Computed values

* gas-phase abstraction MoCp2Cl2 + H → MoCp2Cl + HCl: ωB97X-D3(BJ) first product's Hirshfeld charge on molybdenum 0.41 e, r(H–Cl) for the bond formed in the second product 1.28 angstrom, Mayer bond index for the H-Cl bond formed in the second product 0.99